First-principles data

| Crystal | Space group | Method | Result |
|---|---|---|---|
| triclinic P4S3I2 | P-1, triclinic | r2SCAN+rVV10 | average atomic basin volume of phosphorus from Bader analysis 21.2 Å^3; average atomic basin volume of sulfur from Bader analysis 28.3 Å^3; average atomic basin volume of iodine from Bader analysis 45.0 Å^3 |
| Ni2Te3 | R-3c | DFT-r2SCAN | average atomic basin volume of nickel from Bader analysis 12.8 Å^3; average atomic basin volume of tellurium from Bader analysis 27.5 Å^3 |
| orthorhombic Cs3Sn2I4Cl3 | Imm2, orthorhombic | r2SCAN+rVV10 | average atomic basin volume of cesium from Bader analysis 41.6 Å^3; average atomic basin volume of tin from Bader analysis 22.5 Å^3; average atomic basin volume of iodine from Bader analysis 55.7 Å^3; average atomic basin volume of chlorine from Bader analysis 34.7 Å^3 |
| tetragonal C25H20Cl4O8S4Si | I-4, tetragonal | r2SCAN+rVV10 | average atomic basin volume of hydrogen from Bader analysis 6.8 Å^3; average atomic basin volume of silicon from Bader analysis 4.2 Å^3; average atomic basin volume of carbon from Bader analysis 9.6 Å^3; average atomic basin volume of oxygen from Bader analysis 14.3 Å^3; average atomic basin volume of sulfur from Bader analysis 23.9 Å^3; average atomic basin volume of chlorine from Bader analysis 29.4 Å^3 |